Calculated properties

According to r²SCAN ΔSCF, a metal with a share of the trapped electrons at interstitial H (charge -1; with two electrons trapped on metals) in amorphous ternary oxide containing gallium and zinc in a mole ratio of 1 to 2 (remark: not checked against measurements; a learned potential made the glass; without the cell's charged background, about 0.2 eV higher per unit of positive charge; some sites may ionize in a larger cell; most sites include a lasting rearrangement of the glass; most sites are probably less stable than at charge +1) has a Zn 2p ⟨ΔEb⟩ over 38 Zn sites (zero at the mean Zn binding energy of the film without defects) of -0.17 eV, a lowest shift in Zn 2p core-electron binding energy (ΔCEBE) among 38 zinc sites, measured from the zinc mean in the defect-free film of -0.69 eV, a Zn 2p binding energy minus its mean over Zn atoms in the defect-free film, highest of 38 sites where the atom in question is Zn of 0.56 eV, an average Zn 2p binding energy shift of the 7 Zn atoms coordinated by 2 O, with respect to the Zn average in the defect-free film of 0.24 eV and an average Zn 2p binding energy shift of the 30 Zn atoms coordinated by 3 O, with respect to the Zn average in the defect-free film of -0.26 eV.

At the r²SCAN ΔSCF level, a Zn atom (neighbours O at 1.94, 1.94 and 2.03 Å; H at 1.62 Å; nearest metal Ga at 2.84 Å; 1.62 Å from the defect) at an O vacancy holding one H (charge -1; as H on metal; the missing O was bonded to 3 In; nearest metals In at 1.7 Å, In at 1.7 Å, In at 2.2 Å, Zn at 3.1 Å and Zn at 3.3 Å) in amorphous InGaZnO4 of low density (4.75 g/cm³) (remark: not checked against measurements; a learned potential made the glass; it may ionize in a larger cell; metals trap two of the electrons, and in HSE06 such forms are almost never as stable as charge +1; without the cell's charged background, about 0.2 eV higher per unit of positive charge) shows a core-electron binding energy shift ΔCEBE of Zn 2p from the Zn mean in the defect-free film of 0.00 eV.